Computed values

We ran r²SCAN on Mg$_{8}$Pt$_{4}$Pd$_{2}$ZnCu (P2/m) and found that its near-Fermi-level density of states (DOS, window half-width ≈ 0.4 eV) is 0.329 states/eV per atom.
We ran PBEsol on VAg$_{5}$ (P2/m) (at 3 GPa) and found that its magnetization M is 0.00 μB/atom.